Computed values

At the r²SCAN level, CuScW2O8 (P-1) shows a pressure derivative of the band gap of -31.6 meV/GPa, a computed volume deformation potential of the band gap aV of 3.25 eV, a computed direct band gap deformation potential ∂Eg,dir/∂ln V of 2.44 eV and a bulk modulus of 103 GPa.
At the r2SCAN+rVV10 level, BaCuS3 (P21) shows an elastic modulus c11 of 80.0 GPa, an elastic modulus c12 of 24.2 GPa, an elastic modulus c13 of 41.4 GPa, an elastic modulus c22 of 69.8 GPa, an elastic modulus c23 of 40.8 GPa and an elastic modulus c33 of 64.3 GPa.
At the r²SCAN level, LaY₃Ni₈ (#160) shows an incompressibility of 124 GPa.
At the r2SCAN+rVV10 level, Eu₃InP₃ (#62) shows a density of electronic states at εF of 0.23 per eV per atom.